Simulation summary

Within transition-state theory on r²SCAN+rVV10, butanethiol adsorbed on TiN(111), with a full layer of NH in the places of the next N (0.93 nm² cell) (remark: not checked against measurements) is found to have a Arrhenius activation energy of molecular desorption (250 °C) of 0.50 eV, a log10 of the prefactor of molecular desorption in s⁻¹ (250 °C) of 17.2, a log10 of the rate constant of molecular desorption in s⁻¹ (150 °C) of 11.2, a log10 of the rate constant of molecular desorption in s⁻¹ (250 °C) of 12.4 and a log10 of the rate constant of molecular desorption in s⁻¹ (350 °C) of 13.1.

Ca on Si's site in β-Si3N4 in P63/m (with the pure elements as reservoirs) was studied in HSE (remark: not checked against measurements), where its formation energy with Fermi level in mid gap equals 3.56 eV, its most stable charge with Fermi level in mid gap equals -2 e, its formation energy with Fermi level at valence band top (charge 0) equals 6.52 eV, its formation energy with Fermi level at valence band top (charge -1) equals 7.53 eV and its formation energy with Fermi level at valence band top (charge -2) equals 9.33 eV.

Within r²SCAN+rVV10, Y-doped wurtzite Ga0.75Sc0.25N with Y on 16.7% of cation sites (stress-free, one quasi-random Ga28Sc12Y8N48 cell, single domain) (remark: not checked against measurements) is found to have a piezoelectric constant e33 of 2.30 C/m², a piezoelectric constant e31 of -0.62 C/m², a piezoelectric constant e15 of -0.29 C/m² and a piezoelectric constant e31,f of a clamped film of -2.10 C/m².

the gas-phase reaction ScPh3 → ScPh2 + Ph was studied in a collision-limit estimate on ωB97M(2)//PBE0-D3(BJ) (remark: not checked against measurements), where its log10 of an upper bound on the high-pressure rate constant in s⁻¹ (200 °C) equals -18.8, its log10 of an upper bound on the high-pressure rate constant in s⁻¹ (300 °C) equals -12.0 and its log10 of an upper bound on the high-pressure rate constant in s⁻¹ (400 °C) equals -7.2.

Within r²SCAN on HSE06 geometries, As on Al's site in wurtzite AlN in P63mc (charge -3, spin 1/2, about C1 symmetry, nucleus: N with 4 Al at 1.86 to 1.94 Å, 3.17 Å from the atom with the most spin) (remark: this charge is never the stable one) is found to have a quadrupole coupling eQVzz/h of ¹⁴N of -0.20 MHz and a net spin on the atom (in its Voronoi cell) of 0.050 electrons.

Within ωB97M-V//ωB97X-D3(BJ), gaseous CF3CF2CHF2 (name: 1,1,1,2,2,3,3-heptafluoropropane) is found to have a change in the cation's energy on relaxing from the neutral's geometry of -1.11 eV.

Within DD-PBE0 on HSE06 geometries, Ti on C's site in C in Fd-3m (charge -1, spin 1/2, about D2d symmetry, nucleus: Ti with 12 C at 1.85 to 2.58 Å, part of the defect and with the most spin) (remark: transition-metal guests' couplings missed their lab check; much of the isotropic part may be the PAW potential's error; the orbital term is left out, and may be large) is found to have an isotropic ⁴⁷Ti hyperfine coupling a of 19.5 MHz.

Within scalar-relativistic r²SCAN, a free pair of neutral potassium and technetium atoms (lowest electronic state found, spin-unrestricted) is found to have a net number of unpaired spins (1.2 Å apart) of 2, a net number of unpaired spins (1.3 Å apart) of 2, a net number of unpaired spins (1.4 Å apart) of 2, a net number of unpaired spins (1.8 Å apart) of 2, a net number of unpaired spins (2 Å apart) of 4 and a net number of unpaired spins (2.2 Å apart) of 4.

Within ωB97X-D3(BJ), the product complex of the gas-phase reaction Si(CH3)2(N(CH3)2)2 + Si(OCH3)(OSiH3)3 → Si(CH3)2(OCH3)(N(CH3)2) + Si(OSiH3)3(N(CH3)2) (singlet; second reactant: a molecular model of a methoxy group; surface modeled: silica) is found to have a Si-N distance (bond that the reaction breaks) of 4.22 Å, a Si-N Mayer bond order (bond that the reaction breaks) of 0.00, a Si-O distance (bond that the reaction breaks) of 3.39 Å, a Si-O Mayer bond order (bond that the reaction breaks) of 0.00, a Si-O distance (bond that the reaction forms) of 1.66 Å and a Si-O Mayer bond order (bond that the reaction forms) of 1.03.

An In atom (neighbours O at 2.04, 2.11, 2.16 and 2.24 Å; H at 1.78 Å; nearest metal In at 3.09 Å; 1.78 Å from the defect) at interstitial H (charge -1; as H on metal; nearest metals In at 1.8 Å, Ga at 1.9 Å, Ga at 2.5 Å, Ga at 2.8 Å and In at 3.8 Å) in non-crystalline InGaZnO4 formed by cooling at 3 kelvin per picosecond was studied in LAK ΔSCF on r²SCAN geometries (remark: not checked against measurements; a learned potential made the glass; usually not the lowest form at this charge; includes a lasting rearrangement of the glass; without the cell's charged background, about 0.2 eV higher per unit of positive charge), where its core-level In 3d binding-energy shift (relative to its element's mean in the defect-free film) equals -0.14 eV.

the gas-phase dissociative ionization e⁻ + IrF(CO) → Ir(CO) + F⁺ + 2 e⁻ was studied in CCSD(T)//ωB97X-D3(BJ) (remark: not checked against measurements), where its thermochemical threshold energy at 0 K equals 21.41 eV.

Si in place of one Zr atom 1.1 Å below the Si-terminated ZrSi2(021) surface (axes c < a < b) was studied in r²SCAN+rVV10 on rescaled rev-vdW-DF2 geometries (remark: the same calculation in rev-vdW-DF2 missed its lab check on pure metals), where its substitution energy (Si taken from solid Si, Zr returned to solid Zr) equals 3.70 eV.

Within HSE06+rVV10 on r²SCAN+rVV10 geometries, one Ru atom on free-standing pristine monolayer InSe (where it lands, in a periodic sheet of 64 atoms) (remark: the spin state depends on the k-mesh) is found to have a highest filled level relative to the vacuum (on the atom's side) of -4.21 eV and a lowest empty level relative to the vacuum (on the atom's side) of -3.97 eV.

Within ωB97X-D3(BJ), gaseous Sn(allyl)Cl3⁻ (doublet, in loosely held pieces, anion of: (allyl)trichlorotin) is found to have a Hirshfeld charge on the Sn atom of 0.20 e, a least positive Hirshfeld charge on one Cl atom of -0.39 e, a most positive Hirshfeld charge on one Cl atom of -0.35 e, a Hirshfeld spin population on the Sn atom of 0.01, a lowest Hirshfeld spin population on one Cl atom of 0.00 and a highest Hirshfeld spin population on one Cl atom of 0.01.

Within HSE06+D3(BJ)//r²SCAN+rVV10, a cluster of 6 Cu atoms on a MoS2 monolayer (lowest form found, unreacted with the surface) (remark: the same calculation in r2SCAN+rVV10 missed its lab check) is found to have a binding energy per atom against isolated adatoms (positive if bound) of 0.85 eV, a binding energy per atom against free atoms (positive if bound) of 2.31 eV and an energy to split into adsorbed clusters of 4 and 2 atoms of 2.23 eV.

Within rev-vdW-DF2, a stack of α-In2Se3-type Ga2Se3 (fourfold side up), α-In2Se3-type Ga2Se3 (fourfold side up) and α-In2Se3-type Ga2Se3 (fourfold side down) (bottom to top) in AcBbA BaCcB CaAbC stacking (sites lettered from the bottom, anions in capitals) (remark: not checked against measurements) is found to have a lattice constant (fixed at the lone layer's) of 3.808 Å.

polar orthorhombic (Pca21) HfO2 with Ca on 3.12% of the cation sites and compensating vacancies on 1.56% of the O sites ((001) film at -3% biaxial strain, one quasi-random Hf31CaO63 cell, lowest unconstrained path found for polarization reversal in 32 formula units) was studied in GGA-PBEsol (remark: not checked against measurements; the path passes a structure below both polar states), where its switching barrier equals 24.7 meV per formula unit.

the surface reaction RuF5(ads) + SiH3(ads) → RuF4(ads) + SiH3F(ads) on Ru(0001) was studied in harmonic transition-state theory on optB88-vdW//rev-vdW-DF2 (remark: the same calculation in rev-vdW-DF2 missed its lab check on barriers; a lower path, on which other bonds change too, may exist; a reactant or product has no intact minimum; further bonds break past the saddle), where its log10 of the forward rate constant in s⁻¹ (200 °C, per site at unit coverages) equals 3.7, its log10 of the forward rate constant in s⁻¹ (300 °C, per site at unit coverages) equals 5.2 and its log10 of the forward rate constant in s⁻¹ (400 °C, per site at unit coverages) equals 6.2.

Within ωB97M-V//ωB97X-D3(BJ), the gas-phase addition WOF4 + HCl → W(OH)ClF4 (remark: not checked against measurements) is found to have a reaction enthalpy at 298 K of 0.2 kJ/mol, a Gibbs energy of reaction at 100 °C and 1 bar of 46.6 kJ/mol, a Gibbs energy of reaction at 200 °C and 1 bar of 59.2 kJ/mol, a Gibbs energy of reaction at 300 °C and 1 bar of 71.7 kJ/mol and a Gibbs energy of reaction at 400 °C and 1 bar of 84.0 kJ/mol.

TiO2:Al,H (rutile, 1 Al_Ti + 1 H_i in 8 f.u.) (lowest arrangement found, (001) film at 0% biaxial strain, space group P1, the ideal rutile cell's axes a ≤ b, single domain at 0 K and fixed strain) was studied in r²SCAN+rVV10 with PBEsol's Born charges and ε∞ (remark: this method missed its lab check; r2SCAN+rVV10 missed a lab check of how strain shifts anatase's soft mode; undoped rutile TiO2 comes out much too soft), where its polarization induced by 1 MV/cm (normal to the film, in the softer sense) equals 10.56 μC/cm² and its energy density stored at 1 MV/cm (normal to the film, in the softer sense) equals 5.13 J/cm³.

Within PBEsol on r²SCAN geometries, interstitial Ru in a-SiCN:H with 39 at.% H (mean over cells' lowest sites) (remark: not checked against measurements; the glass is a bond-switching model; this method may prefer other sites) is found to have a transition level above valence band (0/-1) of 2.88 eV.

Re3N in P-6m2 (r2SCAN structure) was studied in r²SCAN with spin–orbit coupling, where its product ρλ of resistivity and mean free path (constant mean free path, along a) equals 10.4 ×10⁻¹⁶ Ω m², its product ρλ of resistivity and mean free path (constant mean free path, along c) equals 6.39 ×10⁻¹⁶ Ω m² and its product ρλ of resistivity and mean free path (constant mean free path, from the conductivity's mean over directions) equals 8.62 ×10⁻¹⁶ Ω m².

Within GGA-PBEsol, HfO2 (Pca2₁) doped with Ce at 12.5% of the cation sublattice ((111) film at 0% biaxial strain, one quasi-random Hf28Ce4O64 cell, single domain, axis 1 the long one and 3 along the polarization as counted from fluorite) (remark: not checked against measurements) is found to have an elastic constant C44 of 84 GPa, an elastic constant C55 of 80 GPa and an elastic constant C66 of 116 GPa.

Within rev-vdW-DF2, the reaction CH3NC* → CH2NC* + H* on Co(0001) (remark: not checked against measurements) is found to have a reaction energy (each species adsorbed separately) of 0.31 eV.